Simulation summary

r2SCAN meta-GGA predicts that rhombohedral RbTlAl₂O₄ (R3, no. 146) has a cell volume per atom of 15.2 Å³ per atom.
r2SCAN+rVV10 predicts that Mg2CdAs2 (P-3m1) has a cell volume per atom of 21.8 Å³ per atom.